Computed values

Task: estimate the HISS result for the (110) surface of Ta5Fe (space group P4/mmm) (4.5 Å film) (remark: doubtful).
Answer: work function 4.70 eV

Q: What does r²SCAN give for a (10-10) film of RhIn2 (about 13 Å thick)?
A: The work function is 4.25 eV.

Task: estimate the PBEsol result for a slab model of the (101) surface of LaYAu₄ (thickness ≈ 10 Å, Ag substituted for the outermost Au).
Answer: work function 4.05 eV

Task: estimate the r²SCAN result for the (0 1 0) surface plane of Sr₂AuIn₃ (space group Cm) (t_film = 9.7 Å).
Answer: work function 3.67 eV

Q: What does PBEsol give for the (1 1 0) surface plane of La₅As₄S (space group I4/mmm) (t_film = 12.1 Å)?
A: The work function is 3.27 eV.

Task: estimate the r2SCAN+D3(BJ) result for the (1 0 0) surface plane of CaRhAsF (space group P4/nmm) (t_film = 10.0 Å).
Answer: work function 3.70 eV

Task: estimate the AM05 result for the (11-20) surface of LaCo2 (space group P6/mmm) (5.8 Å film).
Answer: work function 2.77 eV

Task: estimate the HSE06 result for the (010) surface of TiCo2NiSi2 (space group P21/m) (3.6 Å film).
Answer: work function 4.45 eV

Q: What does PBEsol give for the (101̄0) surface plane of Sc₂ZnAl₃ (space group P6₃/mmc) (t_film = 13.8 Å)?
A: The work function is 3.71 eV.

Task: estimate the optB86b-vdW result for the (0001) surface plane of Ir₂CoAl₄ (space group R3̄m) (t_film = 6.6 Å).
Answer: work function 4.49 eV

Q: What does HSE06 give for the (0 1 0) surface plane of W₂Ga₂Al₇ (space group C2/m) (t_film = 8.1 Å)?
A: The work function is 3.99 eV.

Task: estimate the r²SCAN result for the (110) surface of BaIr8P4 (space group I4/m) (7.3 Å film).
Answer: work function 5.25 eV

Task: estimate the BEEF-vdW result for the (001) surface of Pd6NiIn5 (space group Immm) (12.9 Å film).
Answer: work function 4.54 eV

Task: estimate the PBEsol result for the (0 0 1) surface plane of IrGe₄ (space group Ccce) (t_film = 5.7 Å).
Answer: work function 4.20 eV

Task: estimate the r2SCAN+D3(BJ)-ATM result for the (1 0 0) surface plane of Mg₄Pt₂Ga₃ (space group C2/m) (t_film = 13.6 Å).
Answer: work function 3.13 eV

Task: estimate the vdW-DF2 result for the (1 1 0) surface plane of Sc₃BC₃ (space group P4/mmm) (t_film = 11.7 Å).
Answer: work function 4.10 eV

Q: What does HSE06 give for the (1 1 0) surface plane of TiRu₅Si₄ (space group P4/mmm) (t_film = 6.2 Å)?
A: The work function is 4.77 eV.

Q: What does HSE06 give for the (110) surface of Mn2Fe3Pd3Ni2 (space group P4mm) (3.8 Å film) (remark: not the ground state)?
A: The work function is 4.38 eV.

Q: What does HSE06 give for the (0 1 0) surface plane of IrRh (space group Pmmn) (t_film = 11.4 Å)?
A: The work function is 5.48 eV.

Task: estimate the LDA result for the (0 1 0) surface plane of MnRh₆Al₅ (space group Cmmm) (t_film = 6.3 Å).
Answer: work function 4.90 eV

Task: estimate the r²SCAN result for the (1 1 0) surface plane of CaNbRh₂ (space group P4/mmm) (t_film = 6.7 Å).
Answer: work function 3.64 eV

Q: What does HSE06 give for the (101̄0) surface plane of CoNi₂Zn (space group R3̄m) (t_film = 3.6 Å) (remark: doubtful)?
A: The work function is 4.19 eV.

Task: estimate the HSE06 result for a slab model of the (311) surface of NiSi₂ (thickness: approx. 15 Å).
Answer: work function 5.01 eV

Task: estimate the r²SCAN result for the (1 1 0) surface plane of Sc₄AgZn (space group P4/mmm) (t_film = 4.6 Å).
Answer: work function 3.22 eV